B2 TiZn (Pm-3m) by PW91 (remark: doubtful: it includes the strain energy of another functional's geometry) => ΔHf -0.2 eV/atom
PbTi2SnSe6 (P4/mmm) by SevenNet-l3i5 (machine-learned potential) => ΔHf -0.6 eV/atom